We ran r2SCAN+rVV10 on the P21/c monoclinic phase of Hf0.5Zr0.5O2 with La dopants at 6.25% of cation sites and charge-neutralizing O vacancies at 1.56% of sites (epitaxially strained to the (001) plane of the polar phase at +2% biaxial strain, in its own lowest-energy orientation, single Hf15Zr15La2O63 SQS) and found that its mean Bader charge of La is 2.14 e, its mean Bader charge of Hf is 2.72 e, its mean Bader charge of Zr is 2.68 e and its mean Bader charge of O is -1.35 e.

When ZrO2 (polar orthorhombic, No. 29) doped with La and Nb on 6.25% and 6.25% of the cation sites respectively ((001) film, +2% biaxial strain, one Zr28La2Nb2O64 SQS) is calculated with r2SCAN+rVV10, the mean Bader charge of La is 2.16 e, the mean Bader charge of Zr is 2.69 e, the mean Bader charge of Nb is 2.86 e and the mean Bader charge of O is -1.33 e.

We ran r2SCAN+rVV10 on La,F-codoped t-Hf0.5Zr0.5O2 (P42/nmc) with 12.5% La on the cation sublattice and 6.25% F on the anion sublattice (fully relaxed, single Hf14Zr14La4O60F4 SQS) (remark: the tetragonal cell is distorted, and is tetragonal only on average) and found that its mean Bader charge of La is 2.16 e, its mean Bader charge of Hf is 2.73 e, its mean Bader charge of Zr is 2.70 e, its mean Bader charge of O is -1.36 e and its mean Bader charge of F is -0.81 e.

When La-doped polar orthorhombic ZrO2 (Pca2₁) with La on 6.25% of cation sites and charge-compensating vacancies on 1.56% of O sites ((111) film, -3% biaxial strain, one Zr30La2O63 SQS) is calculated with r2SCAN+rVV10, the mean Bader charge of La is 2.14 e, the mean Bader charge of Zr is 2.68 e and the mean Bader charge of O is -1.34 e.

When tetragonal P42/nmc HfO2 with La substituting 6.25% of the cation sites and charge-compensating vacancies on 1.56% of the O sites (epitaxially strained to the (111) plane of the polar phase at +1% biaxial strain, in its own lowest-energy orientation, single Hf30La2O63 SQS) is calculated with r2SCAN+rVV10 (remark: the tetragonal cell is distorted, and is tetragonal only on average), the mean Bader charge of La is 2.16 e, the mean Bader charge of Hf is 2.73 e and the mean Bader charge of O is -1.37 e.

We ran r2SCAN+rVV10 on the P21/c monoclinic phase of Hf0.5Zr0.5O2 with La dopants at 12.5% of cation sites and charge-neutralizing O vacancies at 3.12% of sites (epitaxially strained to the (001) plane of the polar phase at +2% biaxial strain, in its own lowest-energy orientation, single Hf14Zr14La4O62 SQS) and found that its mean Bader charge of La is 2.15 e, its mean Bader charge of Hf is 2.71 e, its mean Bader charge of Zr is 2.67 e and its mean Bader charge of O is -1.35 e.

When La+Ta co-substituted ZrO2 with the tetragonal P42/nmc structure (cation-site fractions: 12.5% La, 12.5% Ta) (fully relaxed, single Zr24La4Ta4O64 SQS) is calculated with r2SCAN+rVV10, the mean Bader charge of La is 2.16 e, the mean Bader charge of Zr is 2.69 e, the mean Bader charge of Ta is 2.98 e and the mean Bader charge of O is -1.33 e.

We ran r2SCAN+rVV10 on La:HfO2 in the non-polar Pbcn phase, with La on 6.25% of cation sites and compensating V_O on 1.56% of O sites (fully relaxed, single Hf30La2O63 SQS) and found that its mean Bader charge of La is 2.16 e, its mean Bader charge of Hf is 2.73 e and its mean Bader charge of O is -1.37 e.